reaction Ru(EtCp)(dmpd)* → Ru(cyclo[C(CHCH3)CHCHCHCH])(dmpd)* + H* on Ru(0001) precovered with 7.5 CO per nm², 1.59 nm² cell, dmpd: 2,4-dimethylpentadienyl by optB88-vdW//rev-vdW-DF2 (remark: the same calculation in rev-vdW-DF2 missed its lab check on clean surfaces' barriers; any barrier to entering the layer is left out) -> energy of the transition state relative to the gas-phase reactant -1.28 eV
alpha-Al2O3 (space group R-3c), La–Mg defect pair (La_Al–Mg_Al), charge -1, atom: Al with 6 O at 1.79 to 1.99 Å, 2.8 Å from the defect by HSE06 ΔSCF on r2SCAN geometries (remark: such values missed their lab check, which had only other elements) -> core-level Al 2p binding-energy shift (relative to the perfect crystal) -0.60 eV